Computed values

dissociation of adsorbed CH3CH into adsorbed CH2CH and adsorbed H on the Ru/Si-terminated (110) surface of CsCl-type RuSi by rev-vdW-DF2 (remark: this method missed its lab check) => Ea from the adsorbed reactant 0.37 eV
AlH3I(a) → AlH3(a) + I(a) on the Al-terminated (110) face of Al3Ta by optB88-vdW//rev-vdW-DF2 (remark: the same calculation in rev-vdW-DF2 missed its lab check) => Ea from the adsorbed reactant 0.12 eV